Computed values

derived from HSE06, and from the study of a defect (r²SCAN, against HSE06's band edges) run on Ca3Al3TaSi2O14 [P321], interstitial H finished: ΔEf(H⁺) for EF at the donor level of hydrogen = 1.89 eV
derived from HSE06, and from the study of a defect (r²SCAN, against HSE06's band edges) run on rutile HfO2 [P42/mnm], interstitial H finished: ΔEf(H⁺) for EF at the donor level of hydrogen = 2.19 eV
derived from HSE06, and from the study of a defect (r²SCAN, against HSE06's band edges) run on Ba5V3O12F apatite, H at an interstitial site finished: ΔEf(H⁺) for EF at the donor level of hydrogen = 1.74 eV